{"formula": "rhombohedral CsGeCl3", "sg": "R3m", "xc": "r2SCAN+rVV10 and r2SCAN", "Fröhlich coupling constant α for electrons": 3.13, "binding energy of the electron polaron [meV]": 80, "polaron-renormalized electron effective mass [m0]": 1.2, "hole Fröhlich parameter αh": 1.97, "hole-polaron binding energy Eb [meV]": 50, "hole-polaron mass m_pol [m0]": 0.34}